Calculated properties

Q: What does HSE06 on r2SCAN geometries give for an H atom (of a hydroxyl; nearest O at 0.988 and 1.82 Å; its O has Ga at 1.98 Å (which has 5 O), In at 2.14 Å (6 O)) at interstitial H (charge -1; as a hydroxyl; nearest metals Ga at 2.5 Å, In at 2.6 Å, Zn at 2.8 Å, Zn at 2.9 Å and In at 3.1 Å) in glassy InGaZnO₄ (remark: such values missed their lab check, which had only other elements; a learned potential made the glass; it may ionize in a larger cell; metals trap two of the electrons, and in HSE06 such forms are almost never as stable as charge +1)?
A: The nuclear quadrupole coupling constant C_Q of ²H is 0.225 MHz and the asymmetry parameter of the nuclear quadrupole interaction is 0.08.

Task: estimate the DFT-r2SCAN result for an H atom (neighbours Zn at 1.63 Å (which has 3 O), Ga at 1.77 Å (5 O); nearest O at 2.52 and 2.61 Å) at an O vacancy holding one H (charge -1; as H on metal; the missing O was bonded to 1 In, 1 Ga and 2 Zn; nearest metals Ga at 1.5 Å, Zn at 1.9 Å, Zn at 2.6 Å, In at 2.7 Å and Ga at 3.6 Å) in amorphous In-Ga-Zn oxide (In:Ga:Zn = 1:3:2) (remark: such values missed their lab check, which had only other elements; a learned potential made the glass; it may ionize in a larger cell; metals trap two of the electrons, and in HSE06 such forms are almost never as stable as charge +1).
Answer: nuclear quadrupole coupling constant C_Q of ²H 0.069 MHz and asymmetry parameter of the nuclear quadrupole interaction 0.27

Task: estimate the LAK on r2SCAN geometries result for an H atom (of a hydroxyl; nearest O at 0.988 and 2.70 Å; its O has Zn at 2.07 Å (which has 4 O), Zn at 2.13 Å (4 O), Zn at 2.24 Å (4 O)) at interstitial H (charge -1; as a hydroxyl; nearest metals Zn at 2.2 Å, Zn at 2.4 Å, Zn at 2.4 Å, Zn at 2.4 Å and Zn at 2.4 Å) in a-InZnO (In:Zn = 1:3) (remark: such values missed their lab check, which had only other elements; a learned potential made the glass; it may ionize in a larger cell; metals trap two of the electrons, and in HSE06 such forms are almost never as stable as charge +1).
Answer: nuclear quadrupole coupling constant C_Q of ²H 0.237 MHz and asymmetry parameter of the nuclear quadrupole interaction 0.02

Q: What does DFT-r2SCAN give for an H atom (neighbours In at 1.89 Å (which has 5 O), In at 1.97 Å (5 O); nearest O at 2.52 and 2.57 Å) at interstitial H (charge -1; as H on metal; nearest metals In at 1.9 Å, In at 2.0 Å, Ga at 3.0 Å, In at 3.1 Å and In at 3.4 Å) in a-InGaO (In:Ga = 3:1) (remark: such values missed their lab check, which had only other elements; a learned potential made the glass; usually not the lowest form at this charge; includes a lasting rearrangement of the glass)?
A: The nuclear quadrupole coupling constant C_Q of ²H is 0.060 MHz and the asymmetry parameter of the nuclear quadrupole interaction is 0.07.

Q: What does LAK on r2SCAN geometries give for an H atom (neighbours In at 1.85 Å (which has 5 O), In at 2.23 Å (5 O); nearest O at 2.62 and 2.67 Å) at an O vacancy holding two H (charge 0; as two H on metals; the missing O was bonded to 4 In; nearest metals In at 2.1 Å, In at 2.2 Å, In at 2.6 Å, In at 2.6 Å and In at 3.3 Å) in non-crystalline In–Ga–Zn oxide with [In]:[Ga]:[Zn] = 4:2:3 (remark: such values missed their lab check, which had only other elements; a learned potential made the glass)?
A: The nuclear quadrupole coupling constant C_Q of ²H is 0.036 MHz and the asymmetry parameter of the nuclear quadrupole interaction is 0.19.

Task: estimate the DFT-r2SCAN result for an H atom (of a hydroxyl; nearest O at 0.967 and 2.61 Å; its O has Zn at 2.14 Å (which has 5 O), In at 2.18 Å (6 O), In at 2.37 Å (6 O)) at interstitial H (charge +1; as a hydroxyl; nearest metals Zn at 2.5 Å, Zn at 2.6 Å, In at 2.7 Å, In at 2.8 Å and Ga at 2.9 Å) in amorphous In-Ga-Zn oxide (In:Ga:Zn = 1:1:2) (remark: such values missed their lab check, which had only other elements; a learned potential made the glass; includes a lasting rearrangement of the glass).
Answer: nuclear quadrupole coupling constant C_Q of ²H 0.302 MHz and asymmetry parameter of the nuclear quadrupole interaction 0.03

Task: estimate the LAK on r2SCAN geometries result for an H atom (of a hydroxyl; nearest O at 0.971 and 2.00 Å; its O has Ga at 1.94 Å (which has 5 O)) at interstitial H (charge -1; as a hydroxyl; nearest metals Ga at 2.6 Å, Ga at 2.6 Å, Ga at 2.8 Å, Ga at 2.9 Å and Ga at 3.1 Å) in glassy Ga₂O₃ (remark: such values missed their lab check, which had only other elements; a learned potential made the glass; metals trap two of the electrons, and in HSE06 such forms are almost never as stable as charge +1; includes a lasting rearrangement of the glass).
Answer: nuclear quadrupole coupling constant C_Q of ²H 0.276 MHz and asymmetry parameter of the nuclear quadrupole interaction 0.05

Task: estimate the HSE06 on r2SCAN geometries result for an H atom (neighbours In at 1.89 Å (which has 5 O), In at 1.95 Å (4 O), In at 2.44 Å (5 O); nearest O at 2.43 and 2.54 Å) at interstitial H (charge -1; as H on metal; nearest metals In at 1.9 Å, In at 1.9 Å, In at 2.4 Å, Zn at 2.7 Å and In at 3.0 Å) in non-crystalline In–Ga–Zn oxide with [In]:[Ga]:[Zn] = 10:1:1 (remark: such values missed their lab check, which had only other elements; a learned potential made the glass; usually not the lowest form at this charge).
Answer: nuclear quadrupole coupling constant C_Q of ²H 0.063 MHz and asymmetry parameter of the nuclear quadrupole interaction 0.24